BiPO4 [P21/m], Mg on Bi's site | r²SCAN with HSE06 band edges (remark: further charges may be stable) | number of singly occupied orbitals in the 0 charge state: 1 | number of singly occupied orbitals in the -1 charge state: 0.00
La3Si2 [P4/mbm, No. 127], (110) surface, top layer 2 La, then La and, on the other side, top layer La, then Si | r²SCAN | surface energy γ̄ (mean of top and bottom surfaces): 1.02 J m⁻² | average isotropic surface stress (positive = tensile): 1.2 N/m
CaAuAs [P63/mmc], (10-11) surface, ending in half a plane of Ca over Au | r²SCAN | work function: 3.02 eV
Cd4TeSe3 [Pmm2, No. 25] | r²SCAN+rVV10 | volume per atom: 29.8 Å³/atom